DFT results

PET-OMAD-S (machine-learned potential) predicts that Sc2Pd2Ag (P4/mbm) has a Hill-averaged shear modulus GH of 35.94 GPa, a VRH-averaged elastic modulus E of 96.90 GPa, a second-order elastic constant C11 of 152.1 GPa, a second-order elastic constant C12 of 93.66 GPa, a second-order elastic constant C13 of 86.20 GPa and a second-order elastic constant C33 of 127.7 GPa. MACE-MPA-0 (machine-learned potential) predicts that Nb12 Ta1 V1 Zr2 (No. 44) has a Hill-averaged shear modulus GH of 13.86 GPa, a VRH-averaged elastic modulus E of 40.29 GPa, a highest Gamma-point phonon wavenumber of the calculated cell of 190.7 1/cm, a ΔE_mix vs. Amm2 ZrTaNb₆ and Amm2 ZrVNb₆ of -0.995 meV/atom, a Poisson's ratio (Hill) of 0.454 and a longitudinal sound velocity vl (polycrystalline) of 4.361 km/s. SevenNet-0 (machine-learned potential) gives Co3 Sc1 Ti2 (No. 123) a Hill-averaged shear modulus GH of 28.30 GPa, a VRH-averaged elastic modulus E of 79.61 GPa, a second-order elastic constant C11 of 185.6 GPa, a second-order elastic constant C12 of 118.5 GPa, a second-order elastic constant C13 of 125.5 GPa and a second-order elastic constant C33 of 166.7 GPa. PET-MAD-S 1.6 (machine-learned potential) gives Ba1 Cd1 O1 Po1 (No. 186) a Hill-averaged shear modulus GH of 19.97 GPa, a VRH-averaged elastic modulus E of 52.04 GPa, a second-order elastic constant C11 of 77.94 GPa, a second-order elastic constant C12 of 38.63 GPa, a second-order elastic constant C13 of 28.46 GPa and a second-order elastic constant C33 of 57.45 GPa. PET-OMat-S (machine-learned potential) gives Ta3TiP4 (C2) a Hill-averaged shear modulus GH of 104.3 GPa, a VRH-averaged elastic modulus E of 265.3 GPa, a highest Gamma-point phonon wavenumber of the calculated cell of 395.4 1/cm, a ΔE_mix vs. I41md TiP and I41md TaP of -16.50 meV/atom, a Poisson's ratio (Hill) of 0.272 and a longitudinal sound velocity vl (polycrystalline) of 5.959 km/s. r2SCAN gives Hf3 V1 (No. 225) (remark: doubtful: the cell is unstable against strain in DFT) a Hill-averaged shear modulus GH of 39.24 GPa, a VRH-averaged elastic modulus E of 107.0 GPa, a Poisson's ratio (Hill) of 0.363, a longitudinal sound velocity vl (polycrystalline) of 3.839 km/s, an isotropic aggregate VS of 1.782 km/s and a θD^el of 221.2 K. PET-OMat-S (machine-learned potential) gives Sc3Cu2Al (P4/mmm) a Hill-averaged shear modulus GH of 40.14 GPa, a VRH-averaged elastic modulus E of 103.6 GPa, a second-order elastic constant C11 of 114.7 GPa, a second-order elastic constant C12 of 62.87 GPa, a second-order elastic constant C13 of 70.86 GPa and a second-order elastic constant C33 of 104.8 GPa. PBEsol predicts that N1 P3 Sc4 (No. 221) has a Hill-averaged shear modulus GH of 77.66 GPa, a VRH-averaged elastic modulus E of 190.1 GPa, a highest Gamma-point phonon wavenumber of the calculated cell of 393.2 1/cm, a Poisson's ratio (Hill) of 0.224, a longitudinal sound velocity vl (polycrystalline) of 7.785 km/s and an isotropic aggregate VS of 4.643 km/s. EAM (force field) predicts that Au8 Pd1 (No. 139) has a Hill-averaged shear modulus GH of 30.25 GPa, a VRH-averaged elastic modulus E of 85.68 GPa, a second-order elastic constant C11 of 222.3 GPa, a second-order elastic constant C12 of 129.7 GPa, a second-order elastic constant C13 of 159.4 GPa and a second-order elastic constant C33 of 191.8 GPa. PET-OMat-S (machine-learned potential) predicts that Fe4 Pd1 Pt5 (No. 123) has a Hill-averaged shear modulus GH of 77.18 GPa, a VRH-averaged elastic modulus E of 203.4 GPa, a second-order elastic constant C11 of 323.2 GPa, a second-order elastic constant C12 of 74.34 GPa, a second-order elastic constant C13 of 151.3 GPa and a second-order elastic constant C33 of 273.6 GPa. PET-OMAD-S (machine-learned potential) gives NbW6Mo5 (Immm) a Hill-averaged shear modulus GH of 102.4 GPa, a VRH-averaged elastic modulus E of 272.6 GPa, a Poisson's ratio (Hill) of 0.331, a longitudinal sound velocity vl (polycrystalline) of 5.236 km/s, an isotropic aggregate VS of 2.631 km/s and a θD^el of 351.0 K. PET-MAD-S 1.6 (machine-learned potential) predicts that BaCuAs (P-6m2) has a Hill-averaged shear modulus GH of 34.07 GPa, a VRH-averaged elastic modulus E of 84.54 GPa, a second-order elastic constant C11 of 108.1 GPa, a second-order elastic constant C12 of 29.97 GPa, a second-order elastic constant C13 of 28.78 GPa and a second-order elastic constant C33 of 98.40 GPa. PET-OMAD-S (machine-learned potential) gives Ca1 La1 Sr2 Te4 (No. 10) a Hill-averaged shear modulus GH of 20.75 GPa, a VRH-averaged elastic modulus E of 52.75 GPa, a highest Gamma-point phonon wavenumber of the calculated cell of 170.8 1/cm, a Poisson's ratio (Hill) of 0.271, a longitudinal sound velocity vl (polycrystalline) of 3.526 km/s and an isotropic aggregate VS of 1.977 km/s. MACE-MPA-0 (machine-learned potential) predicts that Ag6 As1 P1 S6 (No. 146) (remark: doubtful: it relaxed to a cell whose proportions differ from the given one's by over 8%) has a Hill-averaged shear modulus GH of 8.83 GPa, a VRH-averaged elastic modulus E of 24.00 GPa, a highest Gamma-point phonon wavenumber of the calculated cell of 393.7 1/cm, a ΔE_mix vs. R3c Ag₃AsS₃ and R3c Ag₃PS₃ of -2.394 meV/atom, a Poisson's ratio (Hill) of 0.359 and a longitudinal sound velocity vl (polycrystalline) of 2.826 km/s. PBEsol predicts that FrSnBr3 (Pm-3m) has a Hill-averaged shear modulus GH of 9.77 GPa, a VRH-averaged elastic modulus E of 25.65 GPa, a second-order elastic constant C11 of 52.75 GPa and a second-order elastic constant C12 of 7.80 GPa. r2SCAN gives Gd7RuI12 (R-3) (remark: doubtful: the cell isn't fully relaxed) a Hill-averaged shear modulus GH of 9.38 GPa, a VRH-averaged elastic modulus E of 23.99 GPa, a second-order elastic constant C11 of 34.10 GPa and a second-order elastic constant C12 of 11.71 GPa. SG4 predicts that Ba2 Pd1 Pt1 (No. 11) has a Hill-averaged shear modulus GH of 16.69 GPa, a VRH-averaged elastic modulus E of 43.81 GPa, a Poisson's ratio (Hill) of 0.313, a longitudinal sound velocity vl (polycrystalline) of 2.697 km/s, an isotropic aggregate VS of 1.408 km/s and a θD^el of 153.7 K. PET-OMat-S (machine-learned potential) predicts that Ni1 Si2 Zr2 (No. 12) has a Hill-averaged shear modulus GH of 89.01 GPa, a VRH-averaged elastic modulus E of 223.7 GPa, a Poisson's ratio (Hill) of 0.257, a longitudinal sound velocity vl (polycrystalline) of 6.663 km/s, an isotropic aggregate VS of 3.813 km/s and a θD^el of 499.2 K. PET-OMat-S (machine-learned potential) predicts that Ni2PdCd4 (I4/mmm) has a Hill-averaged shear modulus GH of 28.90 GPa, a VRH-averaged elastic modulus E of 78.42 GPa, a highest Gamma-point phonon wavenumber of the calculated cell of 183.2 1/cm, a Poisson's ratio (Hill) of 0.357, a longitudinal sound velocity vl (polycrystalline) of 3.699 km/s and an isotropic aggregate VS of 1.744 km/s. MACE-MPA-0 (machine-learned potential) predicts that Al4 Co1 Mn1 Rh2 (No. 107) has a Hill-averaged shear modulus GH of 90.29 GPa, a VRH-averaged elastic modulus E of 225.7 GPa, a highest Gamma-point phonon wavenumber of the calculated cell of 349.7 1/cm, a ΔE_mix vs. P4/mmm MnCo₃Al₄ and P4/mmm MnRh₃Al₄ of 17.13 meV/atom, a Poisson's ratio (Hill) of 0.250 and a longitudinal sound velocity vl (polycrystalline) of 6.292 km/s. PET-OMat-S (machine-learned potential) gives Cd2 Cu2 Mg1 Pt1 Y3 (No. 38) a Hill-averaged shear modulus GH of 25.61 GPa, a VRH-averaged elastic modulus E of 68.70 GPa, a highest Gamma-point phonon wavenumber of the calculated cell of 260.9 1/cm, a ΔE_mix vs. P6̄2m Mg₃Y₃PtCu₂ and P6̄2m Cd₃Y₃PtCu₂ of -7.095 meV/atom, a Poisson's ratio (Hill) of 0.342 and a longitudinal sound velocity vl (polycrystalline) of 3.857 km/s. PET-MAD-S 1.6 (machine-learned potential) gives Ag1 In4 Y5 (No. 123) a Hill-averaged shear modulus GH of 28.56 GPa, a VRH-averaged elastic modulus E of 73.61 GPa, a second-order elastic constant C11 of 82.59 GPa, a second-order elastic constant C12 of 38.25 GPa, a second-order elastic constant C13 of 49.17 GPa and a second-order elastic constant C33 of 86.55 GPa. PET-OMat-S+D3(BJ) (machine-learned potential) predicts that Cl2 S1 Sr2 (No. 12) has a Hill-averaged shear modulus GH of 13.24 GPa, a VRH-averaged elastic modulus E of 33.52 GPa and a Poisson's ratio (Hill) of 0.266. PET-OMAD-S (machine-learned potential) gives Bi1 P1 Sb2 Sn2 Zn2 (No. 5) a Hill-averaged shear modulus GH of 21.41 GPa, a VRH-averaged elastic modulus E of 55.88 GPa, a highest Gamma-point phonon wavenumber of the calculated cell of 325.3 1/cm, a ΔE_mix vs. C2 Zn₂Sn₂PSb₃ and C2 Zn₂Sn₂PBi₃ of -0.287 meV/atom, a Poisson's ratio (Hill) of 0.305 and a longitudinal sound velocity vl (polycrystalline) of 3.542 km/s.